Computed values

* As41GeOsRe17 (No. 8), (201) face: r2SCAN+rVV10 surface energy per unit area 1.31 J/m2